Computed values

## alpha-quartz SiO₂(0001) bearing 9.7 geminal silanol groups per square nanometer, surface Si atom (bonded to 4 O, and to C of the adsorbate; 0.9 Å below the adsorbate-free surface's top heavy atom) beside intact adsorbed CH2, coverage 0.70 per nm²
r2SCAN on r2SCAN+rVV10 geometries results
remark: at best metastable, as a reacted form is lower
Bader charge of Si (ground state): 3.17 e
Bader charge of Si (with the core hole, counting its charge): 3.16 e

## YAl3N4 (Cm), Br on N's site, an ordered alloy, on the 2a site with 4 Al neighbours at a mean 2.02 Å
r2SCAN with HSE06 band edges results
remark: a further charge may be stable; a lower state may be missing
highest stable charge: 2 e
lowest stable charge: 1 e

## the reaction Mo(PF3)* → Mo* + PF3* on Mo/Si-terminated tetragonal MoSi2(110)
harmonic transition-state theory on r2SCAN+rVV10//rev-vdW-DF2 results
remark: the same calculation in rev-vdW-DF2 missed its lab check on barriers; a ligand is bound by another atom than usual; the saddle has no imaginary mode on a rigid slab
log10 of the forward rate constant in s⁻¹ (200 °C): 10.6
log10 of the forward rate constant in s⁻¹ (300 °C): 11.0
log10 of the forward rate constant in s⁻¹ (400 °C): 11.2

## amorphous mixed oxide of indium, gallium and zinc in the atomic proportions 3:2:1, O atom (bonded to 1 In, 2 Ga and 1 Zn; 3.14 Å from the defect) at an O vacancy with one H 2.3 Å away (charge -1; as H on metal; the missing O was bonded to 2 In and 2 Ga; the metals nearest to the vacant site are In at 1.8 Å, Ga at 2.2 Å, In at 2.4 Å, Ga at 2.4 Å and In at 2.8 Å)
LAK on r2SCAN geometries results
remark: such values missed their lab check; a learned potential made the glass; metals trap two of the electrons, and in HSE06 such forms are almost never as stable as charge +1
quadrupole coupling C_Q of ¹⁷O: 3.04 MHz

## fluorinated ZnO(0001) (wurtzite) with a bridging-F coverage of 5.6 nm⁻², etch step *ZnF2 + *O + HF(g) + HF(g) → *ZnF2-F + *O-H + HF(g), where F is shared with Zn and Zn (HF splitting its H-F bond over ZnF2 and O, with a second HF as the proton's relay), 1.08 nm² cell
rev-vdW-DF2//r2SCAN+rVV10 results
remark: not checked against measurements; the polar slab has an unscreened field
co-adsorption energy of both molecules before reaction (negative if bound): -1.69 eV
reaction energy (from the separated reactants to the separated products, at the best site found): -0.68 eV

## zinc-blende GaAs (F4̄3m), Sb on the Ga site (Sb_Ga), net spin 0 μB at charge +2 and 1 μB at charge +1
HSE06 + one-dimensional multiphonon theory results
remark: from an extrapolated curve; other routes probably dominate; such values missed their lab check badly, and real capture can be far faster
direct multiphonon capture cross-section at 300 K (electron capture at charge +2): 2.5e-16 cm²
direct multiphonon capture cross-section at 150 K (electron capture at charge +2): 1.8e-17 cm²
direct multiphonon capture cross-section at 450 K (electron capture at charge +2): 1.1e-15 cm²
direct multiphonon capture coefficient at 300 K (electron capture at charge +2): 1.2e-08 cm³/s
activation energy of the capture cross-section near 300 K (electron capture at charge +2): 0.10 eV

## Ti₂N (P4₂/mnm), Sc diffusion via vacancies, on Ti's site, paired with a vacancy of Ti
optB86b-vdW on r2SCAN geometries results
remark: not checked against measurements
solute-vacancy binding energy (positive if they attract): 0.07 eV

## HCHO* on PhEt-covered Ru(0001) (1.3 PhEt nm⁻²), 1.59 nm² cell, PhEt: ethylbenzene
rev-vdW-DF2 results
net Bader charge on the adsorbate: -0.64 e
work function change on adsorption: 0.02 eV
highest harmonic wavenumber of the adsorbate: 2442 cm-1